Computed values

[WC] SrCaMgPSb [Cc]: calculated widest gap near the Fermi level = 0.836 eV, calculated gap between filled and empty levels = 0.836 eV
[B1WC] ZnAlNO [Pca2₁]: calculated widest gap near the Fermi level = 3.494 eV, calculated gap between filled and empty levels = 3.494 eV
[DD-PBE0] Cs₄HF₃ [Pm-3m]: calculated widest gap near the Fermi level = 5.786 eV, calculated gap between filled and empty levels = 5.786 eV
[HSE06] RbTe [Pbam], Ba substituting for Rb, 1 in 16 (remark: doubtful: the cells may be in different spin or electronic states, so their differences needn't come from the stated change): calculated widest gap near the Fermi level = 1.281 eV
[AM05] Al₄TiO₈ [C2/m], substitutional lead on the aluminum site (Pb_{Al}) (4-fold site), 1/12 substitution: calculated widest gap near the Fermi level = 1.351 eV, calculated gap between filled and empty levels = 0.135 eV
[GW (G₀W₀@r2SCAN)] SrWO₄ [C2/c], substitutional tin on the tungsten site (Sn_{W}), 1/4 substitution: calculated widest gap near the Fermi level = 3.868 eV, calculated gap between filled and empty levels = 1.957 eV
[LDA] 2H-SnS2 [P-3m1], Li substituting for Sn, 25% Li: calculated widest gap near the Fermi level = 0.455 eV, calculated gap between filled and empty levels = 0.000 eV; vs experiment: undoped SnS2 (P-3m1): band gap = 2.31 eV
[PBEsol] Ga₆AlP₃As₄ [Imm2]: calculated widest gap near the Fermi level = 1.130 eV, calculated gap between filled and empty levels = 1.130 eV